Calculated properties

At the DD-PBE0 on HSE06 geometries level, a calcium–indium defect pair (Ca<sub>Ga</sub>–In<sub>Ga</sub>) in beta-Ga<sub>2</sub>O<sub>3</sub> in C2/m (charge +1, spin 1, on the Ga site with 6 O at a mean 2.00 Å and the Ga site with 6 O at a mean 2.00 Å, about C1 symmetry, nucleus: Ga with 4 O at 1.80 to 1.91 Å, 1.91 Å from the atom with the most spin) (remark: the isotropic part lacks core polarization) shows an isotropic hf interaction constant a of ⁶⁹Ga of -37.4 MHz and a ⁶⁹Ga anisotropic hyperfine parameter b (A∥ = a + 2b) of 0.96 MHz.
According to DFT-HSE06, a manganese–sulfur defect pair (Mn<sub>Ga</sub>–S<sub>N</sub>) in GaN (charge +1, spin 2, about Cs symmetry, nucleus: Ga with 4 N at 1.92 to 1.97 Å, 2.87 Å from the atom with the most spin, mean of 2 alike) (remark: the isotropic part lacks core polarization) has an isotropic hf interaction constant a of ⁶⁹Ga of 12.1 MHz and a ⁶⁹Ga anisotropic hyperfine parameter b (A∥ = a + 2b) of 1.03 MHz.
According to PBEsol on HSE06 geometries, a nitrogen–silicon defect pair (N<sub>P</sub>–Si<sub>Ga</sub>) in GaP (charge 0, spin 1/2, about Cs symmetry, nucleus: Ga with 4 P at 2.35 to 2.42 Å, 4.08 Å from the atom with the most spin) (remark: probably depends on the cell's size; rough, as it's sensitive to the k-mesh; the isotropic part lacks core polarization) has an isotropic hf interaction constant a of ⁶⁹Ga of 60.2 MHz and a ⁶⁹Ga anisotropic hyperfine parameter b (A∥ = a + 2b) of 2.17 MHz.
According to DFT-HSE06, a carbon–vacancy defect pair (C<sub>As</sub>–V<sub>As</sub>) in GaAs (charge +1, spin 1/2, about Cs symmetry, nucleus: Ga with 1 C at 1.98 Å and 2 As at 2.46 Å, 4.74 Å from the atom with the most spin) (remark: this charge is never the stable one; the isotropic part lacks core polarization) has an isotropic hf interaction constant a of ⁶⁹Ga of 26.6 MHz and a ⁶⁹Ga anisotropic hyperfine parameter b (A∥ = a + 2b) of 3.47 MHz.
According to DD-PBE0 on HSE06 geometries, a gallium–tellurium defect pair (Ga<sub>Si</sub>–Te<sub>Si</sub>) in Si (charge 0, spin 1/2, about C3v symmetry, nucleus: Ga with 3 Si at 2.37 Å and 1 Te at 2.72 Å, part of the defect, 4.32 Å from the atom with the most spin) (remark: the cell is far too small for this state; sensitive to the k-mesh; the isotropic part lacks core polarization) has an isotropic hf interaction constant a of ⁶⁹Ga of 17.3 MHz and a ⁶⁹Ga anisotropic hyperfine parameter b (A∥ = a + 2b) of 3.62 MHz.